At the HSE06 level, scheelite-type strontium molybdate (No. 88) shows a calculated bandgap energy of 5.41 eV.

At the HSE06 level, Sr6ZnHf(BO3)6 (R-3) shows a calculated bandgap energy of 6.45 eV.